VN in P6̄m2, Al diffusion via vacancies, on V's site, paired with a vacancy of V, rich limits set by the pure elements or spontaneous vacancies, ignoring other compounds | RPBE on r2SCAN geometries (remark: the same calculation in r2SCAN missed its lab check; a structure wasn't relaxed in its final electronic state; diffusion in real samples may be far faster) | Q with thermal equilibrium vacancies (V-rich limit): 6.00 eV | Q with thermal equilibrium vacancies (N-rich limit): 4.05 eV